Simulation summary

AlB$_{2}$N$_{3}$ (Imm2, orthorhombic), P = 10 GPa
functional: r²SCAN
maximum first-shell bond length around boron: 1.619 Å
ΔV/V: -3.025 %

AlBN$_{2}$ (Pmc2$_{1}$, orthorhombic), ε$_{biax}$ = -2.4% in the (100) plane
functional: r²SCAN
maximum first-shell bond length around boron: 1.684 Å
out-of-plane strain normal to (100): 1.312 %

Zr$_{2}$VB$_{4}$ (Immm, orthorhombic), ε$_{biax}$ = -2.4% in the (001) plane
functional: r²SCAN
maximum first-shell bond length around boron: 1.737 Å
out-of-plane strain normal to (001): 2.425 %

GaB$_{3}$Sb$_{2}$As$_{2}$ (Cm, monoclinic), uniaxially strained by +2% along [010]
functional: r²SCAN
maximum first-shell bond length around boron: 2.381 Å
average lateral strain: -0.311 %

B3As2Sb (Imm2), -1.2% biaxial strain in the (010) plane
functional: r²SCAN
maximum first-shell bond length around boron: 2.265 Å
out-of-plane strain normal to (010): 0.372 %

boron nitride (Fmm2, orthorhombic), ε$_{biax}$ = -1% in the (010) plane
functional: r2SCAN+rVV10
maximum first-shell bond length around boron: 1.430 Å
out-of-plane strain normal to (010): -0.124 %

iron diboride (Pnma, orthorhombic), P = 5 GPa
functional: r²SCAN
maximum first-shell bond length around boron: 2.202 Å
ΔV/V: -1.470 %

beta-molybdenum monoboride (Cmcm, orthorhombic), ε$_{biax}$ = +0.5% in the (010) plane
functional: r²SCAN
maximum first-shell bond length around boron: 1.852 Å
out-of-plane strain normal to (010): -0.387 %

B$_{3}$NP$_{2}$ (Imm2, orthorhombic), uniaxially strained by +1.5% along [010]
functional: r²SCAN
maximum first-shell bond length around boron: 1.743 Å
average lateral strain: -0.196 %

Ca$_{2}$Co$_{2}$BSi (Immm, orthorhombic)
functional: r²SCAN
maximum first-shell bond length around boron: 1.813 Å

manganese aluminum boride MAB phase (Cmmm, orthorhombic)
functional: r²SCAN
maximum first-shell bond length around boron: 1.741 Å

V$_{2}$B$_{3}$ (Cmcm, orthorhombic), ε$_{biax}$ = -1% in the (001) plane
functional: r²SCAN
maximum first-shell bond length around boron: 1.756 Å
out-of-plane strain normal to (001): 0.362 %